DFT results

(110) WMoN surface [I4_1md], t_film = 4.5 Å
functional: GGA-PBEsol
electronic density of states near the Fermi level (within about 0.2 eV): 0.970 states/eV per atom